amorphous Ga2O3, O atom (bonded to 3 Ga at 1.82 to 1.97 Å), defect-free, quenched sample 2
functional: r2SCAN
remark: such values missed their lab check; a learned potential made the glass
¹⁷O quadrupolar coupling constant C_Q: 6.26 MHz
quadrupolar asymmetry parameter η_Q: 0.23

WHCl3 + Cl⁻ channel of DEA to gaseous WHCl4
functional: r²SCAN-D4//ωB97X-D3(BJ)
remark: not checked against measurements
thermodynamic threshold energy at 0 K: -0.49 eV

Ag in Fm-3m, As_Ag at the (111) intrinsic stacking fault
functional: RPBE on rescaled r²SCAN geometries (VASP)
remark: not checked against measurements
segregation energy at the site closest to the fault plane (negative = bound): -0.024 eV

m-HfO2, pair made of indium incorporated on the hafnium sublattice and an oxygen vacancy defect, charge 0, spin 1/2, on the O site with 3 Hf at a mean 2.08 Å, about C1 symmetry, nucleus: O with 3 Hf at 2.10 to 2.21 Å and 1 In at 2.29 Å, 2.29 Å from the atom with the most spin
functional: HSE06
remark: this charge is never the stable one
oxygen-17 hyperfine interaction tensor eigenvalue closest to zero: -18.9 MHz
¹⁷O A-tensor eigenvalue of intermediate magnitude: -19.0 MHz
largest-magnitude principal value of the ¹⁷O hyperfine tensor: -28.7 MHz
core spin-polarisation contribution to A_iso(¹⁷O): 2.23 MHz

the gas-phase dissociative ionization e⁻ + Zn(OSiMe3)2 → Zn(OSiMe3)⁺ (rearranged) + OSiMe3 + 2 e⁻
functional: ωB97M-V//ωB97X-D3(BJ)
remark: not checked against measurements
thermodynamic threshold energy at 0 K: 10.43 eV

N on O's site in amorphous InGaZnO4, at an O site originally bonded to Ga at 1.84 Å, Ga at 1.88 Å, Zn at 2.03 Å
functional: HSE06
remark: a learned potential made the glass; not checked against measurements, and a related check on crystals missed; a single hole may be bound too weakly; one site in one model
(0/+1) CTL below the CBM: 0.86 eV
(-1/0) CTL below the CBM: 0.93 eV
(0/+1) CTL above the VBM: 1.71 eV
(-1/0) CTL above the VBM: 1.63 eV

a-InGaZnO (In:Ga:Zn = 1:4:1), Ga atom (neighbours O at 1.81, 1.84 and 1.95 Å; nearest metal Zn at 2.95 Å; 1.67 Å from the defect) with the most spin in its sphere at an O vacancy (charge +1; the missing O was bonded to 1 In, 2 Ga and 1 Zn; nearest metals Ga at 1.7 Å, Zn at 2.0 Å, Ga at 2.3 Å, In at 2.4 Å and Ga at 3.5 Å)
functional: HSE06 on r²SCAN geometries
remark: a learned potential made the glass; this form is never the stable one in HSE06
integrated s spin density within the atom's PAW sphere: 0.094 electrons
atomic p spin population (PAW sphere): 0.111 electrons
d contribution to the atomic spin moment inside the PAW sphere: 0.011 electrons

BH2Cl(ads) on Mo(321)
functional: detailed balance with unit sticking on RPBE//rev-vdW-DF2
remark: the same calculation in rev-vdW-DF2 missed its lab check on binding energies; some starts fell apart, so it may be short-lived
log₁₀ of the desorption rate coefficient in s⁻¹ at 200 °C: -3.7
log₁₀ of the desorption rate coefficient in s⁻¹ at 300 °C: -0.1
log₁₀ of the desorption rate coefficient in s⁻¹ at 400 °C: 2.4

Nb2O5 in the amorphous state, reaction Nb-O + H2O → Nb-OH + H-O of one molecule with one Nb-O bond, once the molecule has reacted with one 1.88 Å bond between the attacked Nb (bonded to 5 O) and the leaving O (bonded to 2 Nb, bond angle 99°), selected for its low transition state
functional: r²SCAN+rVV10
remark: a learned potential made the glass; other bonds change too; the molecule splits at another bond first; the attacked bond doesn't fully break
r(Nb_attacked–O_leaving): 2.22 Å
Nb(attacked)–O(molecule) distance: 1.98 Å
d(O_molecule–H_transferred): 2.72 Å
O(leaving)–H(transferred) distance: 0.98 Å

CoAl(110) slab with one P atom substituted at the Al site 4.1 Å below its Al/Co-terminated surface
functional: rev-vdW-DF2
remark: this method missed its lab check on pure metals
E_subst for P replacing Al, with μ(P) = E(PH3, gas) − (3/2)E(H2, gas) and μ(Al) = E(solid Al) per atom: 0.16 eV

gaseous MoF2Cl4, name: tetrachlorodifluoromolybdenum
functional: PBE0-D3(BJ)//ωB97X-D3(BJ)
remark: not checked against measurements
vertical ionisation energy (VIE): 11.03 eV
IE_ad: 10.21 eV
E(neutral) − E(anion) with both at the neutral equilibrium geometry: 4.57 eV
AEA: 4.82 eV
anion vertical detachment energy: 4.96 eV

clean Ir(111), C atom (bonded to O and 2 C, and to Ir of the surface; C-O 1.41 Å, C-C 1.44 to 1.50 Å, C-surface Ir 2.17 Å) of intact adsorbed acetylacetone (enol), coverage 0.98 × 10¹⁴ cm⁻²
functional: r²SCAN ΔSCF on r²SCAN+rVV10 geometries
remark: its lab check passed, but had no case like this
C 1s core-electron binding energy (CEBE) from E_F on a scale anchored to one measured line: 285.77 eV

monoclinic HfO2(001) on amorphous SiO2, O atom (bonded to 4 Hf at 2.07 to 2.79 Å; 1.9 Å from the defect's centre; 2.2 Å into the monoclinic HfO2 from the interface) at an O vacancy (charge +2; 1.5 Å into the monoclinic HfO2 from the interface) in a stack
functional: r²SCAN ΔSCF on HSE06 geometries
remark: atoms' shifts narrowly missed their lab check; one small model of the interface
O 1s XPS peak shift on the binding-energy scale, measured from the mean position inside the defect-free monoclinic-phase HfO2: 1.24 eV

non-crystalline In-Zn oxide of metal composition In:Zn = 1:2, O atom (neighbours Zn at 2.08 Å (which has 5 O), Zn at 2.09 Å (4 O), In at 2.12 Å (5 O), In at 2.12 Å (6 O); 2.42 Å from the defect) at interstitial H (charge 0; as H on metal; nearest metals Zn at 1.8 Å, Zn at 1.8 Å, Zn at 1.9 Å, Zn at 2.8 Å and In at 3.2 Å)
functional: LAK on r²SCAN geometries
remark: a learned potential made the glass; this form is never the stable one in HSE06
isotropic component of the ¹⁷O hyperfine tensor: -32.6 MHz
oxygen-17 principal hyperfine parameter A of smallest magnitude: -19.1 MHz
¹⁷O hyperfine tensor eigenvalue of second-largest magnitude: -19.3 MHz
largest-magnitude principal value of the ¹⁷O hyperfine tensor: -59.5 MHz

COH(a) → OH(a) + C(a) on the rhodium (111) surface
functional: rev-vdW-DF2
remark: this method missed its lab check
barrier height from the adsorbed reactant to the transition state: 1.71 eV

an isolated pair of neutral B and In atoms, lowest electronic state found
functional: scalar-relativistic r²SCAN
E_HOMO at R = 0.4 Å: -6.10 eV
E_HOMO at R = 0.45 Å: -5.57 eV
E_HOMO at R = 0.5 Å: -5.31 eV
E_HOMO at R = 0.6 Å: -6.06 eV
E_HOMO at R = 0.7 Å: -6.12 eV
E_HOMO at R = 0.8 Å: -6.22 eV

gas-phase dissociative electron attachment e⁻ + TiCl(OMe)2 → Ti(OMe)2 + Cl⁻
functional: CCSD(T)//ωB97X-D3(BJ)
remark: not checked against measurements
thermodynamic threshold energy at 0 K: 1.48 eV

cyclo[CH(CH3)CH2CH2CH2CH2] adsorbed on Hf/N-terminated HfN(100)
functional: detailed balance with unit sticking on r²SCAN+rVV10//rev-vdW-DF2
remark: the same calculation in rev-vdW-DF2 missed its lab check on binding energies; the program warned about an electronic state
log₁₀ of the desorption rate coefficient in s⁻¹ at 200 °C: 9.2
log₁₀ of the desorption rate coefficient in s⁻¹ at 300 °C: 10.4
log₁₀ of the desorption rate coefficient in s⁻¹ at 400 °C: 11.2

the gas-phase dissociative ionization e⁻ + GeMe3(O2CH) → GeMe3⁺ + O2CH + 2 e⁻
functional: ωB97M-V//ωB97X-D3(BJ)
remark: not checked against measurements
thermodynamic threshold energy at 0 K: 10.85 eV

SiHCl3* on Si-terminated PtSi(011) (setting with b < a < c)
functional: RPBE//rev-vdW-DF2
remark: the same calculation in rev-vdW-DF2 missed its lab check
adsorbate binding energy (negative = attractive): 0.23 eV
formation energy relative to HCl(g), SiH4(g) and H2(g): -1.91 eV

neutral Kr atom interacting with a neutral Pt atom in vacuum, different orbitals for different spins, lowest state found
functional: scalar-relativistic LDA
remark: unlike r2SCAN's
net number of unpaired electrons at 2.6 Å: 0.00

wurtzite GaN with Li on 4.17% of the cation sites and Nb on 4.17% of the cation sites, stress-free, one quasi-random Ga44Li2Nb2N48 cell, single domain
functional: LDA
remark: not checked against measurements
stiffness coefficient C11: 334 GPa
stiffness coefficient C12: 133 GPa
stiffness coefficient C13: 101 GPa
stiffness coefficient C33: 361 GPa
stiffness coefficient C44: 87 GPa

CoSi2 in Fm-3m, interstitial H
functional: PBEsol
remark: not checked against measurements
formation energy relative to the most stable H site in the extreme Co-rich limit, where a native defect has zero formation energy: 0.00 eV
formation energy relative to the most stable H site in the extreme Si-rich limit, where a native defect has zero formation energy: 0.00 eV
relative formation energy of H (most stable site = 0) at chemical potentials midway between the two limits: 0.00 eV

W_3 on bare Si(100)-p(2×2) featuring buckled surface dimers, no passivation, most stable configuration found, no reaction with the surface
functional: rev-vdW-DF2
remark: the same calculation in r2SCAN+rVV10 missed its lab check; may include a change of the surface itself; an atom lies within the surface; a cluster reacted with the surface in this method; the flat form isn't level
cluster binding energy per atom vs. separated adatoms on the surface (positive = bound): 0.74 eV

polar o-HfO2 with 6.25% of the cations replaced by Al and 1.56% of the O sites left vacant as compensation, Hf30Al2O63 SQS (one configuration), (001) film strained biaxially by 0%, collective polarization reversal, o-t-o path
functional: PBEsol
remark: not checked against measurements; the tetragonal structure is distorted
energy of the switched state referenced to the as-built state, dopants staying on the same sites: 34.9 meV per formula unit
switched charge density along c divided by two (P_s): 45.8 μC/cm2

rutile-type TiO2 with 2 substitutional Y on the Ti sublattice and 1 vacancy on the O sublattice per 8-formula-unit cell, lowest-energy configuration found, (110) film under -2% biaxial strain, space group Cm
functional: PBEsol
remark: not checked against measurements; for one orientation of the dopants; its symmetry isn't settled; a negative frequency is imaginary
lowest non-acoustic phonon frequency at the gamma point (23-atom cell, LO-TO splitting omitted): -4 cm⁻¹
frequency of the highest zone-center optical mode (23 atoms per cell, no LO/TO splitting): 844 cm⁻¹

a free-standing (111) film of 5 cation layers cut from polar orthorhombic (Pca21) Hf0.5Zr0.5O2, polar axis c, Hf and Zr in alternate planes, with 1 × (O²⁻ added on the positive face and O²⁻ taken off on the negative face) per 45 Å² cell
functional: r²SCAN+rVV10
remark: not checked against measurements; it may have no barrier to the lower form; only metastable
ΔE_vac (P+ surface minus P− surface): 2.94 eV
Δ(E_vac − E_VBM) relative to the bare film (bulk VBM, mean of the two faces): -0.20 eV

(101) TiSi2 surface in Fddd, axes: 4.8 × 8.3 × 8.5 Å
functional: r²SCAN+rVV10//rev-vdW-DF2
remark: not checked against measurements
vacuum work function: 4.31 eV
experiment: TiSi2 (Fddd): work function 4 eV (approximate mid-value of reported values)

aqueous cleavage of the Si-N bond of Si(NH2)3-NHSiH3 (a cluster model of silicon nitride) by water (helped by NH4⁺), 3 extra explicit H2O, [etchant] = 1 M, associative pathway
functional: LC-ωPBE-D3(BJ)/SMD//B3LYP-D4
remark: this method missed its lab check; probably overstates the barrier, as another protonated group would leave first; ωB97M-V's Si-N barriers are far below those from measured etch rates
Gibbs free energy of activation ΔG‡ at 25 °C for the greatest climb from the reactants or any previously reached minimum: 43.1 kJ/mol
log10 k (Eyring, per bond, k in s⁻¹, 25 °C, 1 M etchant): 5.2

neutral He atom interacting with a neutral S atom in vacuum, different orbitals for different spins, lowest state found
functional: scalar-relativistic r²SCAN
net number of unpaired electrons at 2 Å: 2
net number of unpaired electrons at 2.2 Å: 2
net number of unpaired electrons at 2.4 Å: 2
net number of unpaired electrons at 2.6 Å: 2
net number of unpaired electrons at 2.8 Å: 2

diamond-cubic Ge, germanium self-interstitial, most stable configuration of each charge state
functional: DD-r²SCAN
relaxation volume at charge +2, Fermi level at the top of the valence band: 24.9 Å³
relaxation volume for q = +2, E_F at the CBM: 40.4 Å³
slope of defect formation energy vs. (001) biaxial tensile strain, charge state +2, Fermi level at VBM: -149 meV/%
∂E_form/∂ε for [110] uniaxial loading with free lateral relaxation, tensile strain positive, charge +2, Fermi energy at the VBM: -73 meV/%

metal-insulator-metal stack (amorphous Al2O3, Mo(110) electrodes, O excess of 6.2 atoms/nm²), Al atom (bonded to 4 O at 1.72 to 1.83 Å; 5.0 Å into the amorphous Al2O3 from the electrode's outer plane) in a stack
functional: r²SCAN ΔSCF
remark: atoms' shifts narrowly missed their lab check; one small model of the interface; the stack has a lower, rebuilt form; the oxide's binding energies are probably too high
BE(Al 2p) from the Fermi level after calibration against a single measured line: 75.23 eV